Relaxed structures from a DFT study of Mo(NH3)I2 adsorbed on Mo/N-terminated β-Mo2N(001)

They can include metastable forms and reference structures, such as a clean host or a free molecule. Learned potentials proposed many of the starting structures, and made any amorphous part.

A slab (H3I2Mo73N37), relaxed in rev-vdW-DF2 with the first 72 atoms held:
115
Lattice="12.0037 0 0 -3.0009 9.0027 0 0 0 27.5" pbc="T T F"
Mo 1.511 1.5 6
Mo 7.512 1.5 6
Mo -1.49 4.501 6
Mo 4.511 4.501 6
Mo 1.51 7.502 6
Mo 7.512 7.502 6
N 0.01 0 6.094
N 6.012 0 6.094
N 3.011 3.001 6.094
N 9.013 3.001 6.094
N 0.01 6.002 6.094
N 6.012 6.002 6.094
Mo 4.511 1.5 6.189
Mo 10.513 1.5 6.189
Mo 1.511 4.501 6.189
Mo 7.512 4.501 6.189
Mo -1.49 7.502 6.189
Mo 4.511 7.502 6.189
Mo 3.011 0 7.997
Mo 9.013 0 7.997
Mo 0.01 3.001 7.997
Mo 6.012 3.001 7.997
Mo 3.011 6.002 7.997
Mo 9.013 6.002 7.997
N 1.511 1.5 8.091
N 7.512 1.5 8.091
N -1.49 4.501 8.091
N 4.511 4.501 8.091
N 1.51 7.502 8.091
N 7.512 7.502 8.091
Mo 0.01 0 8.185
Mo 6.012 0 8.185
Mo 3.011 3.001 8.185
Mo 9.013 3.001 8.185
Mo 0.01 6.002 8.185
Mo 6.012 6.002 8.185
Mo 4.511 1.5 9.993
Mo 10.513 1.5 9.993
Mo 1.511 4.501 9.993
Mo 7.512 4.501 9.993
Mo -1.49 7.502 9.993
Mo 4.511 7.502 9.993
N 3.011 0 10.088
N 9.013 0 10.088
N 0.01 3.001 10.088
N 6.012 3.001 10.088
N 3.011 6.002 10.088
N 9.013 6.002 10.088
Mo 1.511 1.5 10.182
Mo 7.512 1.5 10.182
Mo -1.49 4.501 10.182
Mo 4.511 4.501 10.182
Mo 1.51 7.502 10.182
Mo 7.512 7.502 10.182
Mo 0.01 0 11.99
Mo 6.012 0 11.99
Mo 3.011 3.001 11.99
Mo 9.013 3.001 11.99
Mo 0.01 6.002 11.99
Mo 6.012 6.002 11.99
N 4.511 1.5 12.084
N 10.513 1.5 12.084
N 1.511 4.501 12.084
N 7.512 4.501 12.084
N -1.49 7.502 12.084
N 4.511 7.502 12.084
Mo 3.011 0 12.178
Mo 9.013 0 12.178
Mo 0.01 3.001 12.178
Mo 6.012 3.001 12.178
Mo 3.011 6.002 12.178
Mo 9.013 6.002 12.178
N 3.015 3.005 14.045
N 0.027 5.983 14.048
N 5.99 6.015 14.042
N 6.011 0.003 14.051
Mo 1.505 1.489 14.101
Mo 7.511 1.515 14.141
N 8.999 3.013 14.068
Mo -1.493 4.488 14.145
Mo 7.52 7.514 14.098
N -2.979 8.994 14.061
Mo 10.526 1.491 14.242
Mo 1.558 4.543 14.245
Mo 4.504 4.507 14.167
Mo -1.488 7.492 14.248
Mo 1.526 7.488 14.158
Mo 4.459 7.463 14.243
Mo 4.509 1.503 14.258
Mo 7.506 4.512 14.255
Mo 5.972 0.015 16.048
Mo 9.001 0.01 16.027
Mo 0.014 2.999 16.025
Mo 3.029 3.013 16.047
Mo 6.012 3.01 15.989
Mo -0.018 6.039 16.04
Mo 3.009 6.007 15.98
Mo 6.007 5.981 16.041
Mo 9.012 5.987 15.966
Mo 0.026 8.993 15.973
Mo 9.075 2.954 16.084
Mo 11.901 0.107 16.247
N 1.597 1.468 16.202
N 7.529 7.428 16.2
N 7.465 1.528 16.255
N -1.492 4.53 16.268
N 4.503 4.512 16.345
N 1.522 7.482 16.344
Mo 10.782 1.225 17.927
I 0.428 3.359 18.777
I 5.636 8.594 18.775
N 11.677 0.325 19.824
H 0.685 0.484 19.834
H 8.51 8.317 19.832
H 11.29 0.713 20.691

A slab (H3I2Mo73N37), relaxed in rev-vdW-DF2 with the first 72 atoms held:
115
Lattice="12.0037 0 0 -3.0009 9.0027 0 0 0 27.5" pbc="T T F"
Mo 1.511 1.5 6
Mo 7.512 1.5 6
Mo -1.49 4.501 6
Mo 4.511 4.501 6
Mo 1.51 7.502 6
Mo 7.512 7.502 6
N 0.01 0 6.094
N 6.012 0 6.094
N 3.011 3.001 6.094
N 9.013 3.001 6.094
N 0.01 6.002 6.094
N 6.012 6.002 6.094
Mo 4.511 1.5 6.189
Mo 10.513 1.5 6.189
Mo 1.511 4.501 6.189
Mo 7.512 4.501 6.189
Mo -1.49 7.502 6.189
Mo 4.511 7.502 6.189
Mo 3.011 0 7.997
Mo 9.013 0 7.997
Mo 0.01 3.001 7.997
Mo 6.012 3.001 7.997
Mo 3.011 6.002 7.997
Mo 9.013 6.002 7.997
N 1.511 1.5 8.091
N 7.512 1.5 8.091
N -1.49 4.501 8.091
N 4.511 4.501 8.091
N 1.51 7.502 8.091
N 7.512 7.502 8.091
Mo 0.01 0 8.185
Mo 6.012 0 8.185
Mo 3.011 3.001 8.185
Mo 9.013 3.001 8.185
Mo 0.01 6.002 8.185
Mo 6.012 6.002 8.185
Mo 4.511 1.5 9.993
Mo 10.513 1.5 9.993
Mo 1.511 4.501 9.993
Mo 7.512 4.501 9.993
Mo -1.49 7.502 9.993
Mo 4.511 7.502 9.993
N 3.011 0 10.088
N 9.013 0 10.088
N 0.01 3.001 10.088
N 6.012 3.001 10.088
N 3.011 6.002 10.088
N 9.013 6.002 10.088
Mo 1.511 1.5 10.182
Mo 7.512 1.5 10.182
Mo -1.49 4.501 10.182
Mo 4.511 4.501 10.182
Mo 1.51 7.502 10.182
Mo 7.512 7.502 10.182
Mo 0.01 0 11.99
Mo 6.012 0 11.99
Mo 3.011 3.001 11.99
Mo 9.013 3.001 11.99
Mo 0.01 6.002 11.99
Mo 6.012 6.002 11.99
N 4.511 1.5 12.084
N 10.513 1.5 12.084
N 1.511 4.501 12.084
N 7.512 4.501 12.084
N -1.49 7.502 12.084
N 4.511 7.502 12.084
Mo 3.011 0 12.178
Mo 9.013 0 12.178
Mo 0.01 3.001 12.178
Mo 6.012 3.001 12.178
Mo 3.011 6.002 12.178
Mo 9.013 6.002 12.178
N 5.994 0.014 14.043
N 9.011 2.998 14.045
N 0.012 5.993 14.029
N 0.014 -0.001 14.067
N 3.019 3.013 14.061
Mo -1.405 4.429 14.077
N 6.016 6.012 14.067
Mo 1.501 7.51 14.113
Mo 7.511 7.493 14.134
Mo 1.529 1.493 14.156
Mo 7.462 1.528 14.156
Mo 7.441 4.447 14.229
Mo 4.528 4.515 14.174
Mo 4.493 7.502 14.234
Mo -1.446 7.551 14.247
Mo 4.522 1.515 14.275
Mo 10.539 1.506 14.258
Mo 1.485 4.485 14.271
Mo 8.918 0.073 15.963
Mo 0.003 2.961 15.995
Mo 6.001 3.048 16.007
Mo 9.02 2.984 16.035
Mo 9.069 5.899 16.024
Mo 3.049 6.038 15.987
Mo -0.047 8.945 16.027
Mo 0.051 0.023 16.103
Mo 2.979 3.009 16.052
Mo -0.031 6.015 16.069
Mo 5.932 6.037 16.127
Mo 3.078 8.994 16.069
N 1.521 7.503 16.186
N 1.523 1.517 16.344
N 7.454 1.601 16.332
N -1.44 4.423 16.281
N 4.475 4.468 16.341
N 7.347 7.699 16.265
Mo 8.381 6.934 17.831
I 4.432 7.456 18.242
I -0.787 7.513 18.528
H 7.965 4.665 19.277
N 8.473 5.493 19.608
H 9.43 5.198 19.829
H 8.031 5.804 20.479

A slab (H3I2Mo73N37), relaxed in rev-vdW-DF2 with the first 72 atoms held:
115
Lattice="12.0037 0 0 -3.0009 9.0027 0 0 0 27.5" pbc="T T F"
Mo 1.511 1.5 6
Mo 7.512 1.5 6
Mo -1.49 4.501 6
Mo 4.511 4.501 6
Mo 1.51 7.502 6
Mo 7.512 7.502 6
N 0.01 0 6.094
N 6.012 0 6.094
N 3.011 3.001 6.094
N 9.013 3.001 6.094
N 0.01 6.002 6.094
N 6.012 6.002 6.094
Mo 4.511 1.5 6.189
Mo 10.513 1.5 6.189
Mo 1.511 4.501 6.189
Mo 7.512 4.501 6.189
Mo -1.49 7.502 6.189
Mo 4.511 7.502 6.189
Mo 3.011 0 7.997
Mo 9.013 0 7.997
Mo 0.01 3.001 7.997
Mo 6.012 3.001 7.997
Mo 3.011 6.002 7.997
Mo 9.013 6.002 7.997
N 1.511 1.5 8.091
N 7.512 1.5 8.091
N -1.49 4.501 8.091
N 4.511 4.501 8.091
N 1.51 7.502 8.091
N 7.512 7.502 8.091
Mo 0.01 0 8.185
Mo 6.012 0 8.185
Mo 3.011 3.001 8.185
Mo 9.013 3.001 8.185
Mo 0.01 6.002 8.185
Mo 6.012 6.002 8.185
Mo 4.511 1.5 9.993
Mo 10.513 1.5 9.993
Mo 1.511 4.501 9.993
Mo 7.512 4.501 9.993
Mo -1.49 7.502 9.993
Mo 4.511 7.502 9.993
N 3.011 0 10.088
N 9.013 0 10.088
N 0.01 3.001 10.088
N 6.012 3.001 10.088
N 3.011 6.002 10.088
N 9.013 6.002 10.088
Mo 1.511 1.5 10.182
Mo 7.512 1.5 10.182
Mo -1.49 4.501 10.182
Mo 4.511 4.501 10.182
Mo 1.51 7.502 10.182
Mo 7.512 7.502 10.182
Mo 0.01 0 11.99
Mo 6.012 0 11.99
Mo 3.011 3.001 11.99
Mo 9.013 3.001 11.99
Mo 0.01 6.002 11.99
Mo 6.012 6.002 11.99
N 4.511 1.5 12.084
N 10.513 1.5 12.084
N 1.511 4.501 12.084
N 7.512 4.501 12.084
N -1.49 7.502 12.084
N 4.511 7.502 12.084
Mo 3.011 0 12.178
Mo 9.013 0 12.178
Mo 0.01 3.001 12.178
Mo 6.012 3.001 12.178
Mo 3.011 6.002 12.178
Mo 9.013 6.002 12.178
N 6.016 0.004 14.045
N 3.028 2.983 14.048
N 8.99 3.014 14.041
N -0.003 0.012 14.068
Mo 1.509 1.487 14.144
Mo -1.482 4.513 14.096
N 0.021 5.993 14.062
N 6.011 6.006 14.052
Mo 1.505 7.49 14.1
Mo 7.511 7.517 14.142
Mo 4.558 1.542 14.245
Mo 7.505 1.506 14.168
Mo 1.513 4.492 14.248
Mo 4.527 4.487 14.158
Mo 7.46 4.463 14.243
Mo -1.477 7.493 14.242
Mo 10.507 1.512 14.255
Mo 4.509 7.505 14.259
Mo 6.03 0.013 16.047
Mo 9.013 0.009 15.99
Mo 0.009 2.986 15.965
Mo 2.982 3.038 16.04
Mo 6.009 3.006 15.98
Mo 9.007 2.981 16.04
Mo 3.027 5.993 15.972
Mo 5.971 6.018 16.048
Mo 9.001 6.012 16.026
Mo 0.014 9.001 16.024
Mo -2.929 8.957 16.083
N -1.474 4.428 16.198
Mo -0.104 6.11 16.249
N 1.597 7.471 16.201
N 1.508 1.529 16.267
N 7.504 1.511 16.345
N 4.522 4.481 16.344
N 7.465 7.529 16.256
Mo -1.223 7.223 17.93
I 3.422 0.358 18.777
I 8.639 5.585 18.775
H -0.503 5.321 19.85
N -0.326 6.329 19.829
H 0.687 6.477 19.829
H -0.703 6.731 20.694

A slab (H3I2Mo73N37), relaxed in rev-vdW-DF2 with the first 72 atoms held:
115
Lattice="12.0037 0 0 -3.0009 9.0027 0 0 0 27.5" pbc="T T F"
Mo 1.511 1.5 6
Mo 7.512 1.5 6
Mo -1.49 4.501 6
Mo 4.511 4.501 6
Mo 1.51 7.502 6
Mo 7.512 7.502 6
N 0.01 0 6.094
N 6.012 0 6.094
N 3.011 3.001 6.094
N 9.013 3.001 6.094
N 0.01 6.002 6.094
N 6.012 6.002 6.094
Mo 4.511 1.5 6.189
Mo 10.513 1.5 6.189
Mo 1.511 4.501 6.189
Mo 7.512 4.501 6.189
Mo -1.49 7.502 6.189
Mo 4.511 7.502 6.189
Mo 3.011 0 7.997
Mo 9.013 0 7.997
Mo 0.01 3.001 7.997
Mo 6.012 3.001 7.997
Mo 3.011 6.002 7.997
Mo 9.013 6.002 7.997
N 1.511 1.5 8.091
N 7.512 1.5 8.091
N -1.49 4.501 8.091
N 4.511 4.501 8.091
N 1.51 7.502 8.091
N 7.512 7.502 8.091
Mo 0.01 0 8.185
Mo 6.012 0 8.185
Mo 3.011 3.001 8.185
Mo 9.013 3.001 8.185
Mo 0.01 6.002 8.185
Mo 6.012 6.002 8.185
Mo 4.511 1.5 9.993
Mo 10.513 1.5 9.993
Mo 1.511 4.501 9.993
Mo 7.512 4.501 9.993
Mo -1.49 7.502 9.993
Mo 4.511 7.502 9.993
N 3.011 0 10.088
N 9.013 0 10.088
N 0.01 3.001 10.088
N 6.012 3.001 10.088
N 3.011 6.002 10.088
N 9.013 6.002 10.088
Mo 1.511 1.5 10.182
Mo 7.512 1.5 10.182
Mo -1.49 4.501 10.182
Mo 4.511 4.501 10.182
Mo 1.51 7.502 10.182
Mo 7.512 7.502 10.182
Mo 0.01 0 11.99
Mo 6.012 0 11.99
Mo 3.011 3.001 11.99
Mo 9.013 3.001 11.99
Mo 0.01 6.002 11.99
Mo 6.012 6.002 11.99
N 4.511 1.5 12.084
N 10.513 1.5 12.084
N 1.511 4.501 12.084
N 7.512 4.501 12.084
N -1.49 7.502 12.084
N 4.511 7.502 12.084
Mo 3.011 0 12.178
Mo 9.013 0 12.178
Mo 0.01 3.001 12.178
Mo 6.012 3.001 12.178
Mo 3.011 6.002 12.178
Mo 9.013 6.002 12.178
N 3.01 3.007 14.036
N 9.003 2.986 14.035
N 6.02 6.004 14.047
Mo 1.523 1.497 14.147
Mo 7.506 1.517 14.117
Mo 4.44 4.563 14.066
N -0.004 5.99 14.063
N -2.985 8.999 14.061
N 3.007 9 14.067
Mo 4.474 1.451 14.245
Mo 7.57 4.532 14.243
Mo 10.483 4.481 14.162
Mo 1.497 7.508 14.159
Mo 7.546 7.469 14.163
Mo 10.529 1.509 14.266
Mo 1.522 4.502 14.274
Mo -1.502 7.479 14.265
Mo 4.497 7.498 14.26
Mo 3.056 0.048 16.018
Mo 0.013 3.01 15.977
Mo 5.979 3.082 16.037
Mo 3.038 6.027 15.998
Mo 6.025 6.025 16.04
Mo 9.042 5.992 15.995
Mo 6.073 8.926 15.955
Mo 8.992 8.976 16.05
Mo 3.026 2.944 16.073
Mo 9.05 3.021 16.107
Mo 0.044 5.989 16.053
Mo 2.971 8.977 16.109
N 7.662 1.323 16.254
N 1.453 1.496 16.266
N -1.451 4.526 16.32
N 4.476 4.546 16.253
N 1.5 7.476 16.331
N 7.568 7.433 16.378
Mo 6.572 2.019 17.924
I 3.836 1.319 18.494
I 9.225 2.494 18.932
H 5.187 4.018 19.318
N 6.01 3.473 19.6
H 6.792 4.126 19.719
H 5.809 3.063 20.519

A slab (H3I2Mo73N37), relaxed in rev-vdW-DF2 with the first 72 atoms held:
115
Lattice="12.0037 0 0 -3.0009 9.0027 0 0 0 27.5" pbc="T T F"
Mo 1.511 1.5 6
Mo 7.512 1.5 6
Mo -1.49 4.501 6
Mo 4.511 4.501 6
Mo 1.51 7.502 6
Mo 7.512 7.502 6
N 0.01 0 6.094
N 6.012 0 6.094
N 3.011 3.001 6.094
N 9.013 3.001 6.094
N 0.01 6.002 6.094
N 6.012 6.002 6.094
Mo 4.511 1.5 6.189
Mo 10.513 1.5 6.189
Mo 1.511 4.501 6.189
Mo 7.512 4.501 6.189
Mo -1.49 7.502 6.189
Mo 4.511 7.502 6.189
Mo 3.011 0 7.997
Mo 9.013 0 7.997
Mo 0.01 3.001 7.997
Mo 6.012 3.001 7.997
Mo 3.011 6.002 7.997
Mo 9.013 6.002 7.997
N 1.511 1.5 8.091
N 7.512 1.5 8.091
N -1.49 4.501 8.091
N 4.511 4.501 8.091
N 1.51 7.502 8.091
N 7.512 7.502 8.091
Mo 0.01 0 8.185
Mo 6.012 0 8.185
Mo 3.011 3.001 8.185
Mo 9.013 3.001 8.185
Mo 0.01 6.002 8.185
Mo 6.012 6.002 8.185
Mo 4.511 1.5 9.993
Mo 10.513 1.5 9.993
Mo 1.511 4.501 9.993
Mo 7.512 4.501 9.993
Mo -1.49 7.502 9.993
Mo 4.511 7.502 9.993
N 3.011 0 10.088
N 9.013 0 10.088
N 0.01 3.001 10.088
N 6.012 3.001 10.088
N 3.011 6.002 10.088
N 9.013 6.002 10.088
Mo 1.511 1.5 10.182
Mo 7.512 1.5 10.182
Mo -1.49 4.501 10.182
Mo 4.511 4.501 10.182
Mo 1.51 7.502 10.182
Mo 7.512 7.502 10.182
Mo 0.01 0 11.99
Mo 6.012 0 11.99
Mo 3.011 3.001 11.99
Mo 9.013 3.001 11.99
Mo 0.01 6.002 11.99
Mo 6.012 6.002 11.99
N 4.511 1.5 12.084
N 10.513 1.5 12.084
N 1.511 4.501 12.084
N 7.512 4.501 12.084
N -1.49 7.502 12.084
N 4.511 7.502 12.084
Mo 3.011 0 12.178
Mo 9.013 0 12.178
Mo 0.01 3.001 12.178
Mo 6.012 3.001 12.178
Mo 3.011 6.002 12.178
Mo 9.013 6.002 12.178
N 5.994 0.014 14.043
N 9.011 2.998 14.045
N 0.012 5.993 14.029
N 0.014 0 14.067
N 3.019 3.013 14.061
Mo -1.406 4.43 14.077
N 6.016 6.012 14.067
Mo 1.501 7.509 14.114
Mo 7.511 7.493 14.134
Mo 1.53 1.493 14.156
Mo 7.462 1.528 14.156
Mo 7.441 4.448 14.229
Mo 4.528 4.515 14.174
Mo 4.493 7.502 14.234
Mo -1.447 7.551 14.247
Mo 4.522 1.515 14.275
Mo 10.539 1.506 14.257
Mo 1.485 4.485 14.271
Mo 8.919 0.072 15.963
Mo 0.003 2.961 15.995
Mo 6.001 3.048 16.007
Mo 9.02 2.984 16.035
Mo 9.068 5.899 16.025
Mo 3.049 6.038 15.987
Mo -0.047 8.945 16.027
Mo 0.051 0.024 16.102
Mo 2.98 3.009 16.052
Mo -0.031 6.015 16.069
Mo 5.932 6.038 16.127
Mo 3.078 8.994 16.069
N 1.521 7.503 16.187
N 1.523 1.517 16.344
N 7.454 1.601 16.331
N -1.44 4.423 16.281
N 4.475 4.468 16.34
N 7.349 7.699 16.265
Mo 8.383 6.936 17.832
I 4.433 7.457 18.242
I -0.787 7.512 18.527
H 8.051 4.64 19.245
N 8.468 5.503 19.615
H 9.422 5.28 19.918
H 7.93 5.774 20.445
